{"compound": "Cd4MnS4Se", "space_group": "I-4", "system": "spins ferromagnetic", "method": "HSE06", "magnetization M [μB/atom]": 0.50}
{"compound": "Mo2Ag2NiAl3", "space_group": "P4mm", "method": "BEEF-vdW", "magnetization M [μB/atom]": 0.18}
{"compound": "Fe5In2Si", "space_group": "Fmmm", "system": "on the lattice of Fe5Al2Si", "method": "HSE06", "magnetization M [μB/atom]": 1.11}
{"compound": "Cu2InO4", "space_group": "I41/a", "method": "PBEsol", "magnetization M [μB/atom]": 0.04}
{"compound": "VZr2NbO8", "space_group": "Cmm2, no. 35", "method": "SCAN", "magnetization M [μB/atom]": 0.17}
{"compound": "Rb2CuCrCl6", "space_group": "P-3m1, no. 164", "system": "two-up, one-down spin sequence", "method": "r²SCAN", "magnetization M [μB/atom]": 0.10}
{"compound": "MnRh2Cd4", "space_group": "P4/mmm, no. 123", "method": "HSE06", "magnetization M [μB/atom]": 0.00}
{"compound": "Cr3AgS8", "space_group": "C2/m, no. 12", "method": "LDA", "magnetization M [μB/atom]": 0.24}
{"compound": "VSnPtSe6", "space_group": "Cm, no. 8", "system": "ferromagnetic (001) sheets with alternating magnetization", "method": "HSE12", "magnetization M [μB/atom]": 0.00}
{"compound": "NiAgPt5", "space_group": "R3m, no. 160", "method": "r2SCAN+rVV10", "magnetization M [μB/atom]": 0.20}
{"compound": "Nb3Mn5Co3Zn", "space_group": "P3m1, no. 156", "method": "r²SCAN", "remark": "doubtful", "magnetization M [μB/atom]": 0.19}
{"compound": "Pt3NiZn", "space_group": "Cmcm, no. 63", "system": "moments aligned ferromagnetically", "method": "r²SCAN", "magnetization M [μB/atom]": 0.28}
{"compound": "CaYCo", "space_group": "Cmcm", "system": "spins ferromagnetic", "method": "MS0", "magnetization M [μB/atom]": 0.25}
{"compound": "LiEuBi", "space_group": "P6_3/mmc, no. 194", "system": "keeping the LiBaBi lattice", "method": "HSE06", "magnetization M [μB/atom]": 2.33}
{"compound": "Sr2TiRuO6", "space_group": "I4/mmm, no. 139", "method": "r²SCAN", "magnetization M [μB/atom]": 0.20}
{"compound": "bismuth nickel oxide (BiNiO3)", "space_group": "R3m, no. 160", "system": "keeping the BiFeO3 lattice", "method": "PBEsol", "magnetization M [μB/atom]": 0.06}
{"compound": "Rb2KRuF6", "space_group": "Fm-3m, no. 225", "method": "HSE06", "magnetization M [μB/atom]": 0.10}
{"compound": "Co3PtCu2", "space_group": "Amm2, no. 38", "system": "keeping the Co3NiCu2 lattice", "method": "PBEsol", "magnetization M [μB/atom]": 0.88}
{"compound": "double perovskite La2FeCoO6", "space_group": "R-3, no. 148", "method": "r2SCAN+SOC", "magnetization M [μB/atom]": 0.50}
{"compound": "NiTa2Br12", "space_group": "P-1, no. 2", "method": "HSE06", "magnetization M [μB/atom]": 0.13}
{"compound": "lead ferrotantalate (Pb2FeTaO6)", "space_group": "Pmm2, no. 25", "system": "+1% axial strain in the [001] direction", "method": "PBEsol", "remark": "not the ground state", "magnetization M [μB/atom]": 0.40}
{"compound": "HgCoC4N4Se4", "space_group": "I-4, no. 82", "system": "+1.6% (001) biaxial strain, out-of-plane dimension fixed", "method": "r²SCAN", "remark": "doubtful: it relaxed to a cell whose proportions differ from the given one's by over 8%", "magnetization M [μB/atom]": 0.21}
{"compound": "NiO", "space_group": "Fm-3m", "system": "+0.8% biaxial strain in the (001) plane", "method": "r²SCAN", "remark": "not the ground state", "magnetization M [μB/atom]": 1.00}
{"compound": "MnFe2Ni8", "space_group": "C2/m", "system": "+3.6% uniaxial strain along [100]", "method": "TM", "magnetization M [μB/atom]": 1.27}
{"compound": "SrAg2IrF8", "space_group": "P2/m, no. 10", "method": "optPBE-vdW", "magnetization M [μB/atom]": 0.08}
{"compound": "ZrMnZn3Hg", "space_group": "R3m, no. 160", "system": "+1.6% axial strain in the [0001] direction", "method": "HSE12s", "magnetization M [μB/atom]": 0.59}
{"compound": "Mg2Pt9Ir", "space_group": "P4/mmm", "method": "PBEsol+SOC", "remark": "doubtful", "magnetization M [μB/atom]": 0.08}
{"compound": "Na2FeSnS4", "space_group": "Fmm2", "system": "on the lattice of Ag2FeSnS4", "method": "PBEsol", "magnetization M [μB/atom]": 0.00}
{"compound": "Cr2Te2BrI", "space_group": "Pmm2", "system": "spins alternating (010) planes", "method": "HSE06", "magnetization M [μB/atom]": 0.02}
{"compound": "Pt5PdCo6", "space_group": "Immm, no. 71", "system": "+1.6% biaxial strain parallel to (001)", "method": "r²SCAN", "magnetization M [μB/atom]": 1.22}
{"compound": "UIrSb", "space_group": "F-43m, no. 216", "method": "PBEsol", "magnetization M [μB/atom]": 0.67}
{"compound": "orthorhombic copper metagermanate", "space_group": "Pmma, no. 51", "system": "shear strain of +4.5% between the [001] and [100] directions", "method": "OFR2", "remark": "doubtful: the run may have ended in a false, metastable or unconverged electronic or spin state", "magnetization M [μB/atom]": 0.00}